DFT results

PBEsol on HSE06 geometries run on 2H-AlN, Mg dopant on an Al site complexed with a Zr dopant on an Al site, charge -1, spin 1/2, about Cs symmetry, nucleus: Al with 4 N at 1.86 to 1.91 Å, 3.3 Å from the atom with the most spin, mean of 2 alike finished: e²qQ/h of ²⁷Al = -3.02 MHz, atomic spin population (Voronoi partitioning) = 0.014 electrons
HSE06 run on θ-Al2O3 (C2/m, #12), F dopant on an O site complexed with a missing O atom, charge 0, spin 1/2, on the O site with 3 Al at a mean 1.83 Å and the O site with 3 Al at a mean 1.79 Å, about C1 symmetry, nucleus: Al with 5 O at 1.88 to 2.04 Å, 2.84 Å from the atom with the most spin finished: e²qQ/h of ²⁷Al = -5.01 MHz, electric field gradient asymmetry parameter = 0.80, atomic spin population (Voronoi partitioning) = 0.245 electrons, s-projected spin magnetization within the atom's PAW sphere = 0.061 electrons, atomic p spin population ρ_p (PAW sphere) = 0.049 electrons, d-orbital spin population in the atom's PAW sphere = 0.010 electrons